DFT results

Task: estimate the r2SCAN with half a core hole result for an O atom (of a hydroxyl; neighbours Zn at 2.10 Å (which has 4 O), In at 2.25 Å (6 O), In at 2.32 Å (6 O); H at 0.973 Å; 0.97 Å from the defect) at interstitial H (charge +1; as a hydroxyl; nearest metals Zn at 2.3 Å, Zn at 2.5 Å, In at 2.5 Å, In at 2.7 Å and In at 2.9 Å) in In-Ga-Zn oxide (amorphous, 5:1:6 metal atomic ratio) (broadening width 1 eV, energies corrected to reproduce the experimental peak in ZnO) (remark: such values missed their lab check; a learned potential made the glass).
Answer: oxygen K-edge photoabsorption onset (defined by σ reaching 0.25 Mb) 533.66 eV, O K-edge XAS centroid (528–548 eV) 539.46 eV, energy of the 1st of 2 peaks in the oxygen K-edge X-ray absorption spectrum 536.0 eV and hν at the 2nd of 2 O K-edge absorption maxima 539.4 eV

Task: estimate the r2SCAN with half a core hole result for an O atom (neighbours Ga at 1.81 Å (which has 4 O), Zn at 1.88 Å (4 O), Zn at 1.91 Å (4 O); 2.96 Å from the defect) at an O vacancy (charge +2; the missing O was bonded to 1 Ga and 3 Zn; nearest metals Zn at 2.0 Å, Zn at 2.5 Å, Zn at 2.7 Å, Ga at 2.8 Å and Ga at 3.1 Å) in In-Ga-Zn oxide (amorphous, 1:3:6 metal atomic ratio) (broadening width 1 eV, energies corrected to reproduce the experimental peak in ZnO) (remark: such values missed their lab check; a learned potential made the glass; includes a lasting rearrangement of the glass).
Answer: oxygen K-edge photoabsorption onset (defined by σ reaching 0.25 Mb) 532.02 eV, O K-edge XAS centroid (528–548 eV) 539.35 eV, energy of the 1st of 4 peaks in the oxygen K-edge X-ray absorption spectrum 534.5 eV, hν at the 2nd of 4 O K-edge absorption maxima 538.1 eV, O K-edge absorption peak energy (3rd of 4 peaks) 540.8 eV and O K-edge XAS peak position (4th of 4 peaks) 543.5 eV